gaseous S(NMe2)2, name: bis(dimethylamido)sulfur
functional: binary-encounter-Bethe (BEB) theory on G0W0 levels//ωB97X-D3(BJ)
remark: not checked against measurements
total cross section for ionization by electron impact at 10 eV: 0.575 Å²
total cross section for ionization by electron impact at 12 eV: 1.56 Å²
total cross section for ionization by electron impact at 15 eV: 3.50 Å²
total cross section for ionization by electron impact at 20 eV: 8.06 Å²
total cross section for ionization by electron impact at 30 eV: 14.7 Å²
total cross section for ionization by electron impact at 50 eV: 20.0 Å²